MACE-MPA-0 (machine-learned potential) gives NbAl2Co [Fmmm, orthorhombic] an excess enthalpy over a mechanical mixture of I4/mmm NbAl3 and I4/mmm NbCo3 of 180.7 meV/atom.